Calculated properties

O hopping along Si⁰-Si²⁺-O at a Si(001)/SiO2 interface, model A (entry 30: Si-Si 2.39 Å, Si-O-Si 141°) at +3.0% strain by HSE → energy change in the hop 5.03 eV, migration barrier 5.49 eV